First-principles data

## Au3Y2La (P4/mmm)
r²SCAN results
bulk modulus B0: 86 GPa